Q: What does r2SCAN-D4/SMD//B3LYP-D4 with no outer waters give for the aqueous conversion of [MoOCl(OH)2(H2O)2] (distorted octahedral, doublet) to [MoOCl(OH)2(H2O)] (square pyramidal, doublet) (balanced by liquid water) (remark: not checked against measurements)?
A: The standard Gibbs energy change at 25 °C is 4.1 kJ/mol.